Compound, Symmetry, Case, Theory, Calculated band gap [eV]
Li₂RhScO₄, #164, using the Li₂RhAlO₄ cell parameters, GW (G0W0@PBE), 2.55